DFT results

We ran r²SCAN on r²SCAN+rVV10 geometries on a free-standing (001) slab of polar orthorhombic (Pca21) Hf0.5Zr0.5O2 with 6 cation layers (polar axis c, Hf and Zr in alternate planes, 1×2 cell, with 2 × (OH⁻ added on the positive face and H⁺ added on the negative face), doped with 1 La for Hf and 1 F for O per 53 Å² cell, dopants in the middle layers) (remark: not checked against measurements; includes a lasting rearrangement of the host; includes a rearrangement of a face) and found that its energy of solution of La from hexagonal La2O3 and HF, releasing monoclinic HfO2 and H2O is -0.822 eV per La.

We ran LDA on r²SCAN+rVV10 geometries on a free-standing (111) slab of polar orthorhombic (Pca21) HfO2 with 6 cation layers (Ps ∥ c, OH⁻-covered positive face and H⁺-covered negative face (1 each), 2 La on Hf and 1 V_O per 45 Å² cell, dopants in the surface cation layer under the OH⁻) (remark: not checked against measurements) and found that its energy of solution of lanthanum from hexagonal La2O3, forming monoclinic HfO2 is -1.214 eV per La.

When a free-standing (101) film of 6 cation layers cut from tetragonal (P42/nmc) ZrO2 (indexed on a 3.6 × 3.6 × 5.2 Å cell, 1×2 cell, bare, doped with 2 La for Zr and 1 O vacancy per 91 Å² cell, dopants in the second cation layer) is calculated with r²SCAN on r²SCAN+rVV10 geometries (remark: not checked against measurements), the energy of solution of lanthanum from hexagonal La2O3, forming monoclinic ZrO2 is -0.395 eV per La and the doping-induced shift of the dopant-side vacuum level relative to the far-side vacuum level is -0.85 eV.